First-principles data

1. ordered MgTe0.75Se0.25 (Pm-3m, no. 221): DFT-HSE06 (remark: doubtful: it includes the strain energy of another functional's geometry) alloy formation enthalpy from the Fm-3m parent compounds MgSe and MgTe 38.95 meV/atom
2. ordered MgTe0.25Se0.75 (Pm-3m, no. 221): DFT (LDA) alloy formation enthalpy from the Fm-3m parent compounds MgSe and MgTe 43.87 meV/atom